{"compound": "ZnAl intermetallic", "space_group": "P4/nmm", "method": "a learned potential, in random cells that it relaxed and DFT didn't", "ordering energy from a machine-learning potential, with cells relaxed by the potential rather than by DFT [meV per atom]": 11}
{"compound": "CdAl2SnP4", "space_group": "I-42m", "method": "r2SCAN", "net spin moment [μB/atom]": 0.0}
{"compound": "Sr2(CN2)Cl2", "space_group": "C2/m", "method": "HSE06", "calculated band-gap energy [eV]": 5.5}
{"compound": "Zn4Ge3Mo3O16", "space_group": "Pmn2_1", "method": "r²SCANh", "calculated smallest direct band-gap energy E_g,dir [eV]": 2.86, "ρ_calc [g/cm^3]": 6.19}
{"compound": "TbOsPO", "space_group": "P4/nmm", "method": "r2SCAN", "remark": "4f levels left out", "calculated band-gap energy [eV]": 0.0}
{"compound": "HgAl2Te4", "space_group": "P-42m", "method": "r²SCAN+rVV10", "V/N [Å³ per atom]": 32}
{"compound": "PdCu4Al2 intermetallic", "space_group": "R-3m", "method": "PBEsol", "V/N [Å³ per atom]": 13}
{"compound": "In3ICl2", "space_group": "Cmcm", "method": "r²SCAN+rVV10", "hole effective mass in the heaviest direction [m_0]": 1.66, "vertical energy spacing from the valence band edge to the next band below [eV]": 0.91, "minimum energy separation to the next conduction band for states near the CBM [eV]": 0.62, "minimum splitting between the top two valence bands near the VBM [eV]": 0.64, "averaged effective mass of the heavier carrier type (electron or hole) [m_0]": 0.49}
{"compound": "YNi3Zn2", "space_group": "P6/mmm", "method": "r²SCAN+rVV10", "ρ_calc [g/cm^3]": 7.71, "cohesive energy (E_coh) [eV atom⁻¹]": 4.11, "total DOS at the Fermi energy [per eV per atom]": 0.508}
{"compound": "KLaRu4P4", "space_group": "P4/mmm", "method": "r2SCAN", "V/N [Å³ per atom]": 19}
{"compound": "TaMo2C (tantalum molybdenum carbide)", "space_group": "I4/mmm", "method": "r2SCAN", "ρ_calc [g/cm^3]": 11.59, "cohesive energy (E_coh) [eV atom⁻¹]": 7.02, "total DOS at the Fermi energy [per eV per atom]": 0.36}
{"compound": "LiMgCdIn intermetallic", "space_group": "F-43m", "method": "r2SCAN", "V/N [Å³ per atom]": 20}
{"compound": "Cr4AlB4", "space_group": "Immm", "method": "r2SCAN", "ρ_calc [g/cm^3]": 5.83, "energy relative to competing phases [meV per atom]": -10, "cohesive energy (E_coh) [eV atom⁻¹]": 5.12, "total DOS at the Fermi energy [per eV per atom]": 0.33}
{"compound": "Rb4ZnSbCl3", "space_group": "P4/nmm", "method": "HSE06", "V/N [Å³ per atom]": 36}
{"compound": "Ti6AuBi intermetallic", "space_group": "Pm-3", "method": "isotropic Eliashberg theory in PBEsol", "superconducting critical temperature T_c from the isotropic Eliashberg equations [K]": 0.3}
{"compound": "MgAl2O4 spinel", "space_group": "Fd-3m", "method": "r2SCAN", "static relative permittivity": 8, "experiment": "static permittivity = 8.5 (ceramic, microwave frequency)"}